1. TaNiAs (space group Pnma), element: Ni, temperature: 1200, vacancies: 2: PET-MAD, by classical dynamics (remark: an upper limit) log10 of Ni's tracer diffusion coefficient (or its upper limit) at 1200 K with 2% of its sites empty, in dynamics under a universal potential -8.30 cm²/s